First-principles data

formula  symmetry  functional  volume [Å³ per atom]
Na3Tl3PuI8  R-3m  r2SCAN+U  41
ZrPtZn5  P4/mmm  DFT-r2SCAN  17
BaSrGe2  Pmc2_1  DFT-r2SCAN  31
Li2HfTiRh2Sn2  P-4m2  DFT-r2SCAN  16
Sr2PdCmO6  P2_1/c  DFT-r2SCAN  14
NaFeGe2O6  C2/c  r2SCAN+U  12
C9H6O3OsTe  P2_1/c  r2SCAN+rVV10  13
Ga2AlCrSe6  C2/c  DFT-r2SCAN  22